Calculated properties

| compound | symmetry | system | method | remark | result |
|---|---|---|---|---|---|
| Gd2ZnPtO6 | P2_1/c, No. 14 | - | PBE+U | - | cell parameter a 5.428 Å; lattice constant b 5.816 Å; lattice constant c 9.464 Å; β angle of the conventional unit cell 124.7 deg |
| alpha-PtO2 | P-3m1 | +2.4% biaxial strain in the (0001) plane | PBE+D3(BJ) | - | total energy per atom referenced to zero strain 17.10 meV/atom; mean in-plane stress (negative in compression) 9.686 GPa |
| Ba2SbNbO6 | P4/mmm, No. 123 | - | GGA-PBEsol | - | atomic volume 14.9 Å³ per atom |
| Cd2MgZnTe4 | Fmm2, No. 42 | - | HSE06@PBE | - | calculated bandgap 1.82 eV |
| CrZr3N4 | R-3m, No. 166 | - | MACE-MPA-0 (machine-learned potential) | without LO-TO splitting | highest Γ-point phonon frequency 468 cm⁻¹ |
| cubic PbHfO3 | Pm-3m | at 6 GPa | GGA-PBEsol | - | CBM effective mass 0.26 mₑ |
| Mo2SSe3 | - | 2D sheet, uniaxial strain of +0.8% parallel to the shortest primitive vector | GGA-PBE | - | total energy per atom referenced to zero strain 0.623 meV/atom; σ2D (uniaxial, tensile positive) 0.836 N/m |
| Sn2Si3 | Imm2, No. 44 | +1% biaxial strain in (100), no Poisson relaxation | MACE-MPA-0 (machine-learned potential) | - | total energy per atom referenced to zero strain 2.466 meV/atom; mean in-plane stress (negative in compression) 1.488 GPa |